Calculated properties

* CdAg2GeS4 in Pmn21, orthorhombic, Si_Ge defect, 1 out of 4: r2SCAN meta-GGA substitution energy E_sub -1.0 eV
* Al2ZnY3 in P4/mmm, tetragonal, Ga_Al defect, 1 out of 8: r2SCAN+rVV10 (remark: doubtful: it includes the strain energy of another functional's geometry) substitution energy E_sub -0.4 eV